When vanadium (V, which isn't a vacancy) on Hf's site in monoclinic HfO2 [P21/c] (charge -2, spin 3/2, about C1 symmetry, nucleus: O with 3 Hf at 2.09 to 2.21 Å and 1 V at 2.28 Å, 2.28 Å from the atom with the most spin) is calculated with r2SCAN on HSE06 geometries, the ¹⁷O C$_Q$ is 0.41 MHz and the local spin population from Voronoi analysis is 0.033 electrons.
When La$_{\mathrm{Al}}$–H$_{\mathrm{i}}$ in alpha-aluminum oxide (charge 0, spin 1/2, about C1 symmetry, nucleus: O with 4 Al at 1.85 to 1.98 Å and 1 H at 2.08 Å, 2.08 Å from the atom with the most spin) is calculated with r2SCAN on HSE06 geometries (remark: this charge is never the stable one), the ¹⁷O C$_Q$ is 2.15 MHz and the local spin population from Voronoi analysis is 0.046 electrons.